First-principles data

crystal, symmetry, method, remark, result
Ag3SnTe3 (silver tin telluride), "R-3, no. 148", HSE06, -, calculated direct band gap 0.92 eV
ZnIn2SnP4 (zinc indium tin phosphide), "I-4, no. 82", r2SCANh, -, calculated direct band gap 1.58 eV; bandgap calculated with spin–orbit coupling (SOC) 1.56 eV; density 4.65 g/cc; energy above the convex hull of competing phases 4 meV per atom
disilicon dinitride oxide, "Cmc2_1, no. 36", HSE06, -, calculated direct band gap 6.68 eV
pyrochlore thulium stannate, -, HSE06, 4f levels left out, calculated direct band gap 4.50 eV